Computed values

Compound, Space group, Theory, Remark, Result
Fd-3m Si(110) on top of Pm-3m LaAlO3(110), -, r2SCAN+rVV10, -, work of interfacial separation 2.06 J m-2; d_min (film–substrate) 1.75 Å; interface dipole barrier 2.40 eV
Ba6BiP3, "P2_1/m, no. 11", an estimate of the branch point (r2SCAN+rVV10), -, branch-point energy relative to the valence band maximum 0.16 eV
P4mm PbTiO3(100)/F-43m GaSb(110) interface, -, r2SCAN+rVV10 with HSE06 band edges, -, barrier height for holes going from PbTiO3 to GaSb -1.96 eV; barrier height for electrons going from GaSb to PbTiO3 0.285 eV
"Fm-3m Mg2Si(110)/Fm-3m Xe(110) interface, fit 3", -, r2SCAN+rVV10 with HSE06 band edges, -, barrier height for holes going from Mg2Si to Xe 4.76 eV; barrier height for electrons going from Xe to Mg2Si -1.67 eV
P63/mmc La(0001) on P42/mnm TaO2(100), -, r2SCAN+rVV10, -, work of interfacial separation 2.08 J m-2; d_min (film–substrate) 2.35 Å; work function difference (La minus TaO2) -1.22 eV
Pmc2_1 InGaN2(100) [wurtzite (11-20)]/P4/nmm LaSF(001) interface, -, r2SCAN+rVV10 with HSE06 band edges, -, barrier height for holes going from InGaN2 to LaSF 0.396 eV; barrier height for electrons going from LaSF to InGaN2 -0.363 eV
Pm-3m NdB6(111) on top of P2_1/c MoO2(100), -, r2SCAN+rVV10, -, work of interfacial separation 1.99 J m-2; d_min (film–substrate) 1.47 Å; work function difference (NdB6 minus MoO2) -0.116 eV
In0.25Ga0.75As/In0.25Al0.125Ga0.625As on In0.125Al0.875As(001), -, HSE06 + spin-orbit coupling, -, barrier height for electrons going from In0.25Ga0.75As to In0.25Al0.125Ga0.625As 0.134 eV; barrier height for holes going from In0.25Ga0.75As to In0.25Al0.125Ga0.625As 0.0666 eV; calculated Eg(In0.25Ga0.75As) 0.908 eV; calculated Eg(In0.25Al0.125Ga0.625As) 1.11 eV
Fd-3m TiW(111) [bcc (111)] on Pnnm InS(010), -, r2SCAN+rVV10, -, d_min (film–substrate) 2.33 Å; interface dipole barrier -2.23 eV
"Pmmn CuTe(001)/Cmcm Ca3VN3(010), fit 2", -, r2SCAN+rVV10 with HSE06 band edges, this method failed a lab check: a barrier's change between two metals on one substrate, n-type Schottky barrier 1.41 eV; p-type Schottky barrier 0.495 eV
P4/mmm MnPt(110) on top of P2_1/m Zn3Mo2O9(001), -, r2SCAN+rVV10, this method failed a lab check: work of separation, work of interfacial separation 1.47 J m-2
P4/mmm K2PtCl4(001) on Fm-3m NaF(100), -, r2SCAN+rVV10 with HSE06 band edges, -, barrier height for holes going from K2PtCl4 to NaF 3.04 eV; barrier height for electrons going from NaF to K2PtCl4 -2.73 eV
R32 Ni3Se2(10-11) on Pm-3m BaMoO3(100), -, r2SCAN+rVV10, -, work of interfacial separation 1.34 J m-2; d_min (film–substrate) 2.57 Å; work function difference (Ni3Se2 minus BaMoO3) 1.42 eV
P6_3/mmc C(0001) on top of Fm-3m K2O(111), -, r2SCAN+rVV10, this method failed a lab check: work of separation, work of interfacial separation 0.364 J m-2
"Pnma Ca3AsN(110) on Fd-3m Si(111), fit 3", -, r2SCAN+rVV10, -, d_min (film–substrate) 2.33 Å
O in Cu at 600 K, -, DFT-r2SCAN, -, free energy of solute segregation to grain boundaries -0.838 eV; segregation energy at the most favorable site -1.21 eV; change in crystal volume due to one solute atom 11.5 Å³
"I4/mcm CuAl2(101) on Pna21 ZnCl2(100), fit 2", -, r2SCAN+rVV10 with HSE06 band edges, this method failed a lab check: a barrier's change between two metals on one substrate, n-type Schottky barrier 2.13 eV; p-type Schottky barrier 3.44 eV
SrAu2Zn3, "P6/mmm, no. 191", DFT-PBEsol, -, ΔEf -0.43 eV/atom
BAs(110) covered by Cd, -, r2SCAN with HSE06 band edges, this method failed a lab check: a barrier's change between two contacts on one III–V crystal; this method failed a lab check: a barrier's change between two nitrides or other such compounds on Si or Ge, n-type Schottky barrier 1.49 eV; p-type Schottky barrier 0.276 eV
P63/mmc BaAgSb(10-10) on P42/mnm MgTa2O6(100), -, r2SCAN+rVV10, -, work of interfacial separation 0.332 J m-2; d_min (film–substrate) 2.50 Å; interface dipole barrier -1.02 eV
Im-3m Cr(110) on top of Fm-3m Mg2Si(110), -, r2SCAN+rVV10, this method failed a lab check: work of separation, work of interfacial separation 2.67 J m-2
Fm-3m Rb2O(111) on top of P6_3/mmc WSe2(0001), -, r2SCAN+rVV10, -, work of interfacial separation 0.317 J m-2; d_min (film–substrate) 3.43 Å; interface dipole barrier -2.26 eV
"P4_2/mbc PdSe(001) on top of Fd-3m Si(100), fit 2", -, r2SCAN+rVV10, -, d_min (film–substrate) 2.29 Å; interface dipole barrier 0.597 eV
Pm-3m NbIr3(111) on top of P-3m1 HfTe2(0001), -, r2SCAN+rVV10, -, work of interfacial separation 1.10 J m-2; d_min (film–substrate) 2.66 Å; work function difference (NbIr3 minus HfTe2) 0.603 eV